{"formula": "FeAlO₃", "sg": "R3c", "case": "temperature: 300", "xc": "Boltzmann equation in the hybrid HSE06", "HSE06-BTE average phonon linewidth normalized by frequency at 300 K [%]": 1.33, "wave-like tunneling fraction of κL at 300 K from the Boltzmann transport equation with HSE06 [%]": 2.76}
{"formula": "K₂CuV₂O₇", "sg": "P4̄2₁m", "case": "temperature: 300", "xc": "Boltzmann equation in the hybrid HSE06", "HSE06-BTE average phonon linewidth normalized by frequency at 300 K [%]": 9.29}
{"formula": "CrRhF₆", "sg": "P312", "case": "temperature: 300", "xc": "Boltzmann equation in the hybrid HSE06", "HSE06-BTE average phonon linewidth normalized by frequency at 300 K [%]": 1.07, "wave-like tunneling fraction of κL at 300 K from the Boltzmann transport equation with HSE06 [%]": 1.01}
{"formula": "ZnMn₂WN₄", "sg": "Pmn2₁", "case": "temperature: 300", "xc": "Boltzmann equation in the hybrid HSE06", "HSE06-BTE average phonon linewidth normalized by frequency at 300 K [%]": 0.85, "wave-like tunneling fraction of κL at 300 K from the Boltzmann transport equation with HSE06 [%]": 0.61}
{"formula": "vanadium(II) fluoride", "sg": "Pa3̄", "case": "temperature: 300", "xc": "Boltzmann equation in the hybrid HSE06", "HSE06-BTE average phonon linewidth normalized by frequency at 300 K [%]": 0.99, "wave-like tunneling fraction of κL at 300 K from the Boltzmann transport equation with HSE06 [%]": 2.58}
{"formula": "Cu₃In₂CmO₆", "sg": "C2/m", "case": "temperature: 300, grain: 50", "xc": "Boltzmann equation in the hybrid HSE06", "HSE06-BTE average phonon linewidth normalized by frequency at 300 K [%]": 2.12, "wave-like tunneling fraction of κL at 300 K from the Boltzmann transport equation with HSE06 [%]": 3.56}